DFT results

| crystal | symmetry | functional | remark | result |
|---|---|---|---|---|
| double perovskite Sr2CdWO6 | #14 | r²SCAN | - | r²SCAN adhesion energy per unit area on palladium (001) 1.17 J m⁻²; interface energy γ_int with the (001) face of palladium from r²SCAN 1.59 J m⁻²; wetting ratio W_ad/2γ with Pd(001) (r²SCAN) 0.34 |
| rhombohedral Ni3Se2(10-11)/W(100) (Im-3m) interface | - | r2SCAN+rVV10 | - | interface separation energy 3.46 J m⁻²; shortest film–substrate distance 2.35 angstrom; contact potential difference 0.225 eV |
| interface between Pt(001) and BaO-terminated BaZrO3(001) | - | r2SCAN+rVV10 with HSE06 band edges | - | φ_Bn 2.06 eV |
| Sb10Se3 | #166 | r2SCAN+rVV10 | - | calculated bandgap 0.00 eV |
| interface between Mg(0001) and MgO(001) | - | r2SCAN+rVV10 | this method failed a lab check: a work of adhesion's change between two substrates | work of interfacial separation per unit area 0.430 J m⁻²; work of adhesion (capped at twice the metal surface energy) 0.431 J m⁻²; Young–Dupré contact angle 110 ° |
| Sb2Te2Se on InSe | - | r2SCAN+rVV10 with HSE06 band edges | this method failed a lab check: barrier for holes | valence band step from the top layer to the bottom layer -1.22 eV |
| SrxCa1−xSnO3 (x = 0.5)/YGaxIn1−xO3 (x = 0.25) heterojunction, strained to PbSnO3 (001) | - | a dielectric-dependent hybrid + SOC | - | valence band step from the second layer to the first layer -0.849 eV; calculated band gap of the first layer 4.33 eV; calculated band gap of the second layer 4.80 eV |
| trigonal HfS2(0001)/tetragonal MgAs4(100) interface | - | r2SCAN+rVV10 | - | interface separation energy 0.245 J m⁻²; shortest film–substrate distance 2.48 angstrom; dipole potential step across the interface 0.572 eV |